Simulation summary

Compound & System & Theory & Remark & Log10 of the reaction probability per collision (250 °C) \\
\hline
pristine TiN(100) & reaction Ru(EtCp)(NC4H4) → C11H12NRu* + H* (by C-H scission, on the surface's metal atoms; Ru(EtCp)(NC4H4) = (ethylcyclopentadienyl)(pyrrolyl)ruthenium) at a full inhibitor layer of aniline (bound by aniline → C6H6N* + ½ H2; 4.5 per nm²), 1.78 nm² periodic slab, gas held at 10 Pa & transition-state theory on r2SCAN+rVV10 & not checked against measurements; from a constrained structure, not a true saddle; the inhibitors move aside, over an unknown barrier; with estimated vibrations & -44.2 \\
aminated m-HfO$_2$(001) (3.8 μ-NH$_2$ and 3.8 μ-OH per nm²) & reaction [C6H6N]* + HfCl4 → Cl* + [C6H6N]HfCl3 at a full inhibitor layer of aniline (bound by aniline + NH2* → C6H6N* + NH3; 3.8 per nm²), 1.06 nm² periodic slab, gas held at 10 Pa & transition-state theory on rev-vdW-DF2//r2SCAN+rVV10 & not checked against measurements; no saddle was found; the products lie above the transition state; the slab has a lower form; with estimated vibrations & -8.6 \\
amorphous SiO$_2$ with 4.1 OH/nm² & reaction [C2H3O2]* + Ru(cymene)(chd) → [C2H3O2]Ru(cymene)* + chd (Ru(cymene)(chd) = (1,3-cyclohexadiene)(p-cymene)ruthenium) at a full inhibitor layer of acetic acid (bound by AcOH + OH* → C2H3O2* + H2O; 3.4 per nm²), 1.45 nm² periodic slab, gas held at 10 Pa & transition-state theory on HSE06-D3(BJ)//r2SCAN+rVV10 & not checked against measurements; from a constrained structure, not a true saddle; one patch of a glass that a learned potential made; the products lie above the transition state; the slab has a lower form; with estimated vibrations & -30.9 \\